Calculated properties

Ag4Cu3Al (Pmm2) by PBE => density of states within about 0.2 eV of the Fermi energy 0.291 states/eV per atom
Re3Se5S, two-dimensional structure by LDA => density of states within about 0.2 eV of the Fermi energy 0.889 states/eV per atom, highest spin magnetic moment among all atomic sites 0.005 μB
VSi2 (I4/mmm) by PBEsol => density of states within about 0.2 eV of the Fermi energy 0.410 states/eV per atom, ⟨vF⟩ 4.970 10⁵ m/s
Al2Hf3Ca3C2 (P-4m2, #115) by revTPSS => density of states within about 0.2 eV of the Fermi energy 0.334 states/eV per atom
CuSnO2 (P4mm) by LDA (remark: doubtful) => density of states within about 0.2 eV of the Fermi energy 0.371 states/eV per atom
CuSn3O4 (P4mm, #99) by vdW-DF-cx => density of states within about 0.2 eV of the Fermi energy 0.216 states/eV per atom
TiSi (Cmmm, #65), +2% axial strain in the [010] direction by PBEsol => density of states within about 0.2 eV of the Fermi energy 0.591 states/eV per atom, energy difference ΔE with respect to the unstrained lattice 1.983 meV atom⁻¹, tension-positive uniaxial stress 2.067 GPa
TaWS2Se2 (P3m1), +3% biaxial strain in the (0001) plane by LDA => density of states within about 0.2 eV of the Fermi energy 0.442 states/eV per atom
CeIr5 (P6/mmm), at 20 GPa by LAK => density of states within about 0.2 eV of the Fermi energy 1.035 states/eV per atom
L10 PtZn (P4/mmm), +1% biaxial strain in the (001) plane, other dimensions held by WC => density of states within about 0.2 eV of the Fermi energy 0.222 states/eV per atom, ⟨vF⟩ 10.96 10⁵ m/s
NiPtCoMn (Pmm2, #25) by TPSS => density of states within about 0.2 eV of the Fermi energy 0.859 states/eV per atom, ⟨vF⟩ 2.859 10⁵ m/s, near-EF spin polarization -26.40 %, highest spin magnetic moment among all atomic sites 3.304 μB
WZrSi2 (Pmmm, #47), pressurized to 9 GPa by r2SCAN => density of states within about 0.2 eV of the Fermi energy 0.508 states/eV per atom, ⟨vF⟩ 5.822 10⁵ m/s
ZrMoS4, sheet by RPBE => density of states within about 0.2 eV of the Fermi energy 0.569 states/eV per atom
AuIn2Ag (Cmmm, #65) by PBEsol => density of states within about 0.2 eV of the Fermi energy 0.286 states/eV per atom, ⟨vF⟩ 10.42 10⁵ m/s
ZnPbSTe (P4/mmm, #123), pressurized to 1 GPa by r2SCAN => density of states within about 0.2 eV of the Fermi energy 0.280 states/eV per atom, ⟨vF⟩ 5.830 10⁵ m/s
Al (Ia-3), at 2.5 GPa by PBE => density of states within about 0.2 eV of the Fermi energy 0.642 states/eV per atom
V2N (R-3m), on the lattice of Mo2N by r2SCAN => density of states within about 0.2 eV of the Fermi energy 0.976 states/eV per atom, ⟨vF⟩ 2.566 10⁵ m/s
SiPb (P6_3mc, #186) by PBEsol (remark: doubtful) => density of states within about 0.2 eV of the Fermi energy 0.082 states/eV per atom
Co3NiGeSi3 (R3), -1% biaxial strain in the (0001) plane by PBE => density of states within about 0.2 eV of the Fermi energy 0.399 states/eV per atom
rock-salt TiC (Fm-3m, #225) by AM05 => density of states within about 0.2 eV of the Fermi energy 0.151 states/eV per atom, ⟨vF⟩ 5.610 10⁵ m/s
SnGe (Fmmm, #69) by LDA => density of states within about 0.2 eV of the Fermi energy 0.387 states/eV per atom, ⟨vF⟩ 8.975 10⁵ m/s
NbC2 (P6/mmm, #191), keeping the NbB2 lattice by revPBE => density of states within about 0.2 eV of the Fermi energy 0.529 states/eV per atom, ⟨vF⟩ 7.362 10⁵ m/s
TaSe2, sheet, on the lattice of TaS2 by PBE => density of states within about 0.2 eV of the Fermi energy 0.639 states/eV per atom
ScB3N4 (P-6m2, #187) by PBE+D2 => density of states within about 0.2 eV of the Fermi energy 0.134 states/eV per atom